First-principles data

CrZnAsO₆ (P4₂nm, No. 102)
functional: r2SCAN+U
electron DOS mass mde: 6.5 m0
NC (300 K): 4.1e+20 cm⁻³
ΔE to next CB (same spin): 0.00 eV
separation between Ec↑ and Ec↓: 1.48 eV
hole effective mass mh*: 1.6 m0
hole DOS effective mass: 0.97 m0

BiZr₇ (Fm3̄m, No. 225)
functional: r²SCAN
unscreened free-electron (Drude) plasma energy: 4.51 eV
lowest plasmon energy: 16.07 eV
quasi-static Q_LSPR (−ε1/ε2) at 633 nm: 0.05
absorptance averaged over the solar spectrum in the opaque limit: 38 %
luminous transmittance of a 10 nm thick film: 22 %
⟨ε2^inter⟩ (800–2500 nm): 42

Ni₄Zr₃Sb₂As₂ (I4̄2m, No. 121)
functional: r2SCAN + SOC
ΔSO: 0.083 eV
VB spin splitting: 0.00 meV
valence-band spin-splitting coefficient α: 0.05 eV Å
conduction band spin-splitting energy: 0.00 meV
spin-splitting parameter α of the conduction band: 0.13 eV Å

C₄H₉N₉O₅ (P1̄, No. 2)
functional: HSE
calculated smallest direct gap: 2.66 eV
bandgap calculated with spin–orbit coupling (SOC): 2.66 eV